First-principles data

[HSE06-D3(BJ)//r2SCAN+rVV10] H-covered Si(111), reaction SiH3(g) + H* → SiH4(g) (abstraction by a radical) at a surface Si atom, 1.15 nm² cell (remark: its k-points omit Γ, so the gap may be too wide): calculated E_gap (thin slab, incl. surface states, before reaction) = 1.68 eV, highest occupied level of the slab relative to the vacuum level before the reaction = -5.24 eV, E_LUMO − E_vac of the slab before reaction = -3.56 eV, calculated thin-slab band gap including surface states after the reaction and removal of any gaseous product = 1.43 eV, E_HOMO (slab, vs. vacuum, after reaction, any gas product removed) = -5.24 eV, vacuum-aligned lowest empty level of the slab after reaction and purge of any gaseous product = -3.81 eV
[r2SCAN+rVV10] OH-terminated SiO2(101) (α-cristobalite, single silanols, 4.9 OH nm⁻²), etch step (*O)3Si(OH) + H2O(g) → (*O)2Si(OH)2 + *OH (H2O breaking the Si-O back bond, with a neighbouring group of the surface as the proton's relay), cell area 1.63 nm²: calculated electronic gap of the starting thin slab model, counting surface states = 6.71 eV, calculated transition-state bandgap of the thin slab with surface states = 6.14 eV, calculated HOMO–LUMO gap of the thin slab with the reaction products adsorbed, including surface states = 6.60 eV